With evGW0@r²SCAN, we obtain for cadmium selenide [I-43m] an onset of the high-absorption region (α ≥ 10/μm) of 3.080 eV, a reflectivity at 589 nm of 17.70 %, a real part of the complex refractive index at 589 nm of 2.453, an optical extinction coefficient at a wavelength of 589 nm of 0.011, a real part of the complex refractive index at 193 nm of 2.037 and an optical extinction coefficient at a wavelength of 193 nm of 1.781. When CdSe (P63mc) is measured, the refractive index is 2.65 (bulk). Calculations on YScC3N6 [Cm] with hybrid DFT (HSE06) yield an onset of the high-absorption region (α ≥ 10/μm) of 4.288 eV, a reflectivity at 589 nm of 14.51 %, a real part of the complex refractive index at 589 nm of 2.231, an optical extinction coefficient at a wavelength of 589 nm of 0.000, a real part of the complex refractive index at 193 nm of 2.188 and an optical extinction coefficient at a wavelength of 193 nm of 1.291. Calculations on stannite copper zinc germanium sulfide [I-42m] (uniaxial strain ∥ [001]: +3%, transverse dimensions constant) with DFT (PBEsol) yield an onset of the high-absorption region (α ≥ 10/μm) of 1.359 eV, a reflectivity at 589 nm of 26.46 %, a real part of the complex refractive index at 589 nm of 2.905, an optical extinction coefficient at a wavelength of 589 nm of 0.743, a real part of the complex refractive index at 193 nm of 2.357 and an optical extinction coefficient at a wavelength of 193 nm of 2.027. Measurements on unstrained Cu2ZnGeS4 (phase not stated) find a refractive index of 2.65 (at 886 nm, at photon energy 1.4 eV). With DFT (PBEsol), we obtain for MgPb3S3Se [R3m] (+4.5% biaxial strain in the (0001) plane, other dimensions held) an onset of the high-absorption region (α ≥ 10/μm) of 1.881 eV, a reflectivity at 589 nm of 47.27 %, a real part of the complex refractive index at 589 nm of 5.243, an optical extinction coefficient at a wavelength of 589 nm of 0.895, a real part of the complex refractive index at 193 nm of 1.250 and an optical extinction coefficient at a wavelength of 193 nm of 1.455. With SCAN, we obtain for lead selenide [I4/mmm] an onset of the high-absorption region (α ≥ 10/μm) of 1.582 eV, a reflectivity at 589 nm of 47.67 %, a real part of the complex refractive index at 589 nm of 5.098, an optical extinction coefficient at a wavelength of 589 nm of 1.337, a real part of the complex refractive index at 193 nm of 0.896 and an optical extinction coefficient at a wavelength of 193 nm of 1.179. In the lab, PbSe (rock-salt, Fm-3m) shows a refractive index of 4.85 (near infrared). With DFT (PBEsol), we obtain for Cs2MgCdAg2S4 [C222] (in the Cs2MgZnAg2S4 lattice) an onset of the high-absorption region (α ≥ 10/μm) of 3.063 eV, a reflectivity at 589 nm of 20.37 %, a real part of the complex refractive index at 589 nm of 2.645, an optical extinction coefficient at a wavelength of 589 nm of 0.005, a real part of the complex refractive index at 193 nm of 1.777 and an optical extinction coefficient at a wavelength of 193 nm of 1.608. With DFT (PBEsol), we obtain for Bi2AlS4I [C2/m] (under biaxial strain of -1% in the (001) plane) an onset of the high-absorption region (α ≥ 10/μm) of 2.264 eV, a reflectivity at 589 nm of 38.10 %, a real part of the complex refractive index at 589 nm of 4.209, an optical extinction coefficient at a wavelength of 589 nm of 0.260, a real part of the complex refractive index at 193 nm of 1.628 and an optical extinction coefficient at a wavelength of 193 nm of 1.407. Calculations on Cs4BiSbO5 [Cm] with mBJ yield an onset of the high-absorption region (α ≥ 10/μm) of 3.757 eV, a reflectivity at 589 nm of 8.454 %, a real part of the complex refractive index at 589 nm of 1.820, an optical extinction coefficient at a wavelength of 589 nm of 0.000, a real part of the complex refractive index at 193 nm of 1.820 and an optical extinction coefficient at a wavelength of 193 nm of 0.640. Calculations on MoSbF6 [R-3] (in the MoBiF6 lattice) with r²SCAN50 yield an onset of the high-absorption region (α ≥ 10/μm) of 7.878 eV, a reflectivity at 589 nm of 4.187 %, a real part of the complex refractive index at 589 nm of 1.515, an optical extinction coefficient at a wavelength of 589 nm of 0.000, a real part of the complex refractive index at 193 nm of 1.642 and an optical extinction coefficient at a wavelength of 193 nm of 0.000. Calculations on lutetium sulfide [R-3m] with TASK yield an onset of the high-absorption region (α ≥ 10/μm) of 4.132 eV, a reflectivity at 589 nm of 15.08 %, a real part of the complex refractive index at 589 nm of 2.270, an optical extinction coefficient at a wavelength of 589 nm of 0.000, a real part of the complex refractive index at 193 nm of 2.285 and an optical extinction coefficient at a wavelength of 193 nm of 1.471. Calculations on GaAl4N2P3 [I-4m2] with TASK yield an onset of the high-absorption region (α ≥ 10/μm) of 3.931 eV, a reflectivity at 589 nm of 21.40 %, a real part of the complex refractive index at 589 nm of 2.716, an optical extinction coefficient at a wavelength of 589 nm of 0.118, a real part of the complex refractive index at 193 nm of 2.809 and an optical extinction coefficient at a wavelength of 193 nm of 2.290. Calculations on KAlSe2 [I4/mcm] (under biaxial strain of -2.4% in the (001) plane) with HLE17 yield an onset of the high-absorption region (α ≥ 10/μm) of 4.403 eV, a reflectivity at 589 nm of 13.97 %, a real part of the complex refractive index at 589 nm of 2.194, an optical extinction coefficient at a wavelength of 589 nm of 0.000, a real part of the complex refractive index at 193 nm of 2.692 and an optical extinction coefficient at a wavelength of 193 nm of 1.621. Calculations on Cd3HgS4 [Amm2] (biaxially strained by +1.5% in the (010) plane, cell otherwise fixed) with hybrid DFT (HSE06) yield an onset of the high-absorption region (α ≥ 10/μm) of 3.140 eV, a reflectivity at 589 nm of 18.96 %, a real part of the complex refractive index at 589 nm of 2.503, an optical extinction coefficient at a wavelength of 589 nm of 0.289, a real part of the complex refractive index at 193 nm of 2.248 and an optical extinction coefficient at a wavelength of 193 nm of 1.226. With LAK, we obtain for Cd3Ga3Si2SbO14 [P321] an onset of the high-absorption region (α ≥ 10/μm) of 4.652 eV, a reflectivity at 589 nm of 8.823 %, a real part of the complex refractive index at 589 nm of 1.845, an optical extinction coefficient at a wavelength of 589 nm of 0.000, a real part of the complex refractive index at 193 nm of 1.976 and an optical extinction coefficient at a wavelength of 193 nm of 0.388. With mBJ, we obtain for Y5Ga3N8 [C222] (in the Sc5Ga3N8 lattice) an onset of the high-absorption region (α ≥ 10/μm) of 3.102 eV, a reflectivity at 589 nm of 23.28 %, a real part of the complex refractive index at 589 nm of 2.857, an optical extinction coefficient at a wavelength of 589 nm of 0.143, a real part of the complex refractive index at 193 nm of 2.608 and an optical extinction coefficient at a wavelength of 193 nm of 1.023. With evGW0@r²SCAN, we obtain for silver tetracyanoborate [P-43m] an onset of the high-absorption region (α ≥ 10/μm) of 7.847 eV, a reflectivity at 589 nm of 4.160 %, a real part of the complex refractive index at 589 nm of 1.512, an optical extinction coefficient at a wavelength of 589 nm of 0.000, a real part of the complex refractive index at 193 nm of 1.695 and an optical extinction coefficient at a wavelength of 193 nm of 0.000.